DFT results

AM05 predicts that rhombohedral Ga₂CuLa (#166) has an E_form of -0.49 eV/atom.
MACE-MPA-0 (machine-learned potential) gives GaBiTeSe (Cm) an E_form of -0.28 eV/atom.
DFT-PBEsol gives hexagonal PtGeSi (#189) an E_form of -0.19 eV/atom.
DFT-PBEsol gives hexagonal GaRuY (#187) an E_form of -0.45 eV/atom.
DFT (LDA) gives SrCaW2O8 (I-4) (remark: doubtful: it includes the strain energy of another functional's geometry) an E_form of -2.95 eV/atom.
DFT-r2SCAN predicts that monoclinic InAgMgTe₃ (#8) has an E_form of -0.59 eV/atom.
rVV10 predicts that trigonal ordered Sn₀.₈Si₀.₂S₀.₈Se₁.₂ (#156) has an E_form of -0.33 eV/atom.
DFT-r2SCAN gives monoclinic PbRbSbBr₄Cl₂ (#5) an E_form of -1.29 eV/atom.
PET-OMat-S (machine-learned potential) predicts that CuAgB2S2Se2 (C2) has an E_form of -0.16 eV/atom.
DFT-HSE06 gives orthorhombic ordered Al₀.₇₅Ga₀.₂₅P₀.₂₅As₀.₂₅Sb₀.₅ (#38) an E_form of -0.39 eV/atom.
DFT-PBEsol gives tetragonal ordered HgS₀.₂₅Se₀.₅Te₀.₂₅ (#115) an E_form of -0.17 eV/atom.
vdW-DF-C09 gives tetragonal Zn₂Sr (#141) an E_form of -0.18 eV/atom.